Computed values

r2SCAN+rVV10 run on CaTeO3 (P21) finished: modulus of rigidity (G) = 22 GPa, Young's modulus of elasticity = 55 GPa
PBEsol run on Zr₄TlC₃ (P6₃/mmc, No. 194) finished: modulus of rigidity (G) = 109 GPa, Young's modulus of elasticity = 268 GPa
r2SCAN+U+rVV10 run on NiSeO₄ (Cmcm, No. 63) finished: modulus of rigidity (G) = 51 GPa, Young's modulus of elasticity = 129 GPa
r2SCAN run on witherite (BaCO₃) finished: modulus of rigidity (G) = 23 GPa, Young's modulus of elasticity = 61 GPa
r2SCAN+rVV10 run on Sr₂PtAgSn₂ (Pmc2₁, No. 26) finished: modulus of rigidity (G) = 29 GPa, Young's modulus of elasticity = 76 GPa
r2SCAN run on eskolaite (Cr₂O₃) finished: modulus of rigidity (G) = 118 GPa, Young's modulus of elasticity = 304 GPa [experimental value: shear modulus 123.2 GPa (α-Al2O3 type (trigonal), single crystal, 293 K, Hill average, ultrasonic pulse), Young's modulus 276 GPa (possibly elevated)]
r2SCAN run on YHf₄N₄ (I4/m, No. 87) finished: modulus of rigidity (G) = 137 GPa, Young's modulus of elasticity = 339 GPa
r2SCAN run on RePt2 (Immm) finished: modulus of rigidity (G) = 158 GPa, Young's modulus of elasticity = 409 GPa
r2SCAN run on Al7CrRu8O32 (P-1) finished: modulus of rigidity (G) = 115 GPa, Young's modulus of elasticity = 298 GPa
r2SCAN run on Fe₂Pt₃Al (Cmmm, No. 65) finished: modulus of rigidity (G) = 92 GPa, Young's modulus of elasticity = 242 GPa
r2SCAN run on BiCo2O6 (P-31m) finished: modulus of rigidity (G) = 87 GPa, Young's modulus of elasticity = 213 GPa
r2SCAN+rVV10 run on Cu₃TaTe₄ (I4̄2m, No. 121) finished: modulus of rigidity (G) = 15 GPa, Young's modulus of elasticity = 41 GPa
r2SCAN+U run on CrTi2O6 (P-1) finished: modulus of rigidity (G) = 70 GPa, Young's modulus of elasticity = 185 GPa
r2SCAN run on Y₃HfN₄ (R3̄m, No. 166) finished: modulus of rigidity (G) = 144 GPa, Young's modulus of elasticity = 347 GPa
r2SCAN+rVV10 run on Y₃C₂ (P3̄m1, No. 164) finished: modulus of rigidity (G) = 30 GPa, Young's modulus of elasticity = 77 GPa
r2SCAN run on Hf₃ZrN₄ (Cmmm, No. 65) finished: modulus of rigidity (G) = 165 GPa, Young's modulus of elasticity = 413 GPa
r2SCAN run on Th4Si3S (Cmmm) finished: modulus of rigidity (G) = 51 GPa, Young's modulus of elasticity = 131 GPa
r2SCAN+U run on Fe₅Cr(PO₄)₆ (R3, No. 146) finished: modulus of rigidity (G) = 61 GPa, Young's modulus of elasticity = 162 GPa
r2SCAN run on Na5YO4 (Pbca) finished: modulus of rigidity (G) = 26 GPa, Young's modulus of elasticity = 66 GPa
r2SCAN run on IrGe (Pnma, No. 62) finished: modulus of rigidity (G) = 68 GPa, Young's modulus of elasticity = 182 GPa
r2SCAN run on SrAg₆Ge₂ (P4/mmm, No. 123) finished: modulus of rigidity (G) = 27 GPa, Young's modulus of elasticity = 72 GPa
r2SCAN run on Ac₅SnTe₄ (I4/m, No. 87) finished: modulus of rigidity (G) = 25 GPa, Young's modulus of elasticity = 65 GPa
r2SCAN+rVV10 run on BaZnIn (Pnma) finished: modulus of rigidity (G) = 18 GPa, Young's modulus of elasticity = 45 GPa
r2SCAN run on Ho3Ni2Sn3 (Cmcm) finished: modulus of rigidity (G) = 53 GPa, Young's modulus of elasticity = 133 GPa
r2SCAN run on Y₂Co₂Cu (Immm, No. 71) finished: modulus of rigidity (G) = 35 GPa, Young's modulus of elasticity = 93 GPa
r2SCAN run on Pr₂MoC₂ (P4₂/mnm, No. 136) finished: modulus of rigidity (G) = 65 GPa, Young's modulus of elasticity = 166 GPa
r2SCAN+rVV10 run on Mg2ZnSe2S (Cc) finished: modulus of rigidity (G) = 21 GPa, Young's modulus of elasticity = 57 GPa
r2SCAN+rVV10 run on WGa31Sb8As24 (R3m) finished: modulus of rigidity (G) = 39 GPa, Young's modulus of elasticity = 98 GPa
r2SCAN+rVV10 run on Ta4BeAl (P4/mcc) finished: modulus of rigidity (G) = 123 GPa, Young's modulus of elasticity = 306 GPa
r2SCAN+rVV10 run on PtGe₂ (Pnnm, No. 58) finished: modulus of rigidity (G) = 63 GPa, Young's modulus of elasticity = 163 GPa
r2SCAN run on Tc₂FeSi (Fm3̄m, No. 225) finished: modulus of rigidity (G) = 126 GPa, Young's modulus of elasticity = 327 GPa
r2SCAN run on Mn₅Ga₂Si (I4/mmm, No. 139) finished: modulus of rigidity (G) = 85 GPa, Young's modulus of elasticity = 209 GPa